rhombohedral Ni3RhAs3Te2 (R3m) / DFT-r2SCAN / energy of formation: -0.30 eV/atom
ZrP2S6 (P42/m) / vdW-DF3-opt2 / volume: 23.4 Å³/atom
orthorhombic CaPd3 (Pnma), NSP calculation / DFT-r2SCAN / energy of formation: -0.45 eV/atom
suredaite (PbSnS3) / r2SCAN+rVV10 / volume: 23.5 Å³/atom
spinel Er2CdS4, interstitial H atom (H_{i}) / the study of a defect (r2SCAN, against HSE06's band edges) / defect's formation energy in mid-gap, under the growth that favours it: 0.96 eV
4H-SiC crystal grown at 2150 °C (anion share 1) with Ga incorporated at 10^20 cm⁻³ / HSE06 defect energies in mass action / log10 of the holes per cm³: 18.06 / log10 of the compensating charge per cm³: 17.11 / supersaturation: 0.405 eV
tetragonal LiBiOCl2 (P4/nmm) / DFT-HSE06 / computed band gap: 3.71 eV
monoclinic Zn3S2F2 (C2/c) / r2SCAN+rVV10 / net moment: 0.00 μB/atom